{"compound": "m-hafnium(IV) oxide", "system": "substitutional Ca on the Hf site paired with an O vacancy defect, on the O site with 3 Hf neighbours at a mean 2.08 Å, net spin 0 μB at charge +2 and 1 μB at charge +1, in a metastable form at charge +1", "method": "DD-r2SCAN", "remark": "one charge is never the lowest (negative U); the host also self-traps holes; such values missed their lab check", "spectral width of the emission at T = 0 K (h⁺ capture, initial q = +1) [eV]": 0.51}